Simulation summary

intermetallic Ru2NiCuAl2 (space group P4mm, tetragonal), neutral Ni antisite on the Cu site, 24-atom cell
functional: r²SCAN
density of states within about 0.4 eV of the Fermi energy: 0.881 states/eV per atom